DFT results

MgHf4In5 in P4/mmm, No. 123 was studied in r2SCAN meta-GGA, where its ε2 at 3 eV excluding the intraband (Drude) term equals 19 and its ε2 at 5 eV excluding the intraband (Drude) term equals 9.0.

Within r2SCAN+rVV10, La2Sc2Bi2P in I4/mmm, No. 139 is found to have an ε2 at 0.5 eV excluding the intraband (Drude) term of 36, an ε2 at 0.75 eV excluding the intraband (Drude) term of 17, an ε2 at 1 eV excluding the intraband (Drude) term of 13, an ε2 at 1.25 eV excluding the intraband (Drude) term of 12, an ε2 at 1.5 eV excluding the intraband (Drude) term of 10 and an ε2 at 2 eV excluding the intraband (Drude) term of 9.9.

Ca8Au3As2 in Cmmm was studied in r2SCAN meta-GGA, where its ε2 at 0.5 eV excluding the intraband (Drude) term equals 43, its ε2 at 0.75 eV excluding the intraband (Drude) term equals 27, its ε2 at 1 eV excluding the intraband (Drude) term equals 23, its ε2 at 1.25 eV excluding the intraband (Drude) term equals 12, its ε2 at 1.5 eV excluding the intraband (Drude) term equals 8.0 and its ε2 at 2 eV excluding the intraband (Drude) term equals 3.5.

Within r2SCAN meta-GGA, MnCuAu in I4mm, No. 107 is found to have an ε2 at 3 eV excluding the intraband (Drude) term of 9.7 and an ε2 at 5 eV excluding the intraband (Drude) term of 6.3.

Within r2SCAN meta-GGA, YCo3Ga2 in P6/mmm, No. 191 is found to have an ε2 at 0.5 eV excluding the intraband (Drude) term of 92, an ε2 at 0.75 eV excluding the intraband (Drude) term of 52, an ε2 at 1 eV excluding the intraband (Drude) term of 41, an ε2 at 1.25 eV excluding the intraband (Drude) term of 30, an ε2 at 1.5 eV excluding the intraband (Drude) term of 28 and an ε2 at 2 eV excluding the intraband (Drude) term of 20.

Within r2SCAN meta-GGA, YSc2MgCu4 in R-3m, No. 166 is found to have an ε2 at 3 eV excluding the intraband (Drude) term of 7.9 and an ε2 at 5 eV excluding the intraband (Drude) term of 7.9.

Within r2SCAN meta-GGA, Rh4Pd5Ge4 in I4/m, No. 87 is found to have an ε2 at 3 eV excluding the intraband (Drude) term of 14 and an ε2 at 5 eV excluding the intraband (Drude) term of 7.7.

MoRhIr2 in Amm2, No. 38 was studied in r2SCAN meta-GGA, where its ε2 at 3 eV excluding the intraband (Drude) term equals 41 and its ε2 at 5 eV excluding the intraband (Drude) term equals 10.

Ca2PtZn3Ge4 in P-4m2, No. 115 was studied in r2SCAN meta-GGA, where its ε2 at 0.5 eV excluding the intraband (Drude) term equals 59, its ε2 at 0.75 eV excluding the intraband (Drude) term equals 33, its ε2 at 1 eV excluding the intraband (Drude) term equals 32, its ε2 at 1.25 eV excluding the intraband (Drude) term equals 26, its ε2 at 1.5 eV excluding the intraband (Drude) term equals 14 and its ε2 at 2 eV excluding the intraband (Drude) term equals 14.

Ca5Ag5Zn2 in C2/m, No. 12 was studied in r2SCAN meta-GGA, where its ε2 at 3 eV excluding the intraband (Drude) term equals 3.3 and its ε2 at 5 eV excluding the intraband (Drude) term equals 3.1.

Within r2SCAN meta-GGA, ScGe3 in Cmcm, No. 63 is found to have an ε2 at 3 eV excluding the intraband (Drude) term of 18 and an ε2 at 5 eV excluding the intraband (Drude) term of 9.1.

LaNiO3 in Pm-3m was studied in r2SCAN+U, where its ε2 at 3 eV excluding the intraband (Drude) term equals 2.8 and its ε2 at 5 eV excluding the intraband (Drude) term equals 1.2.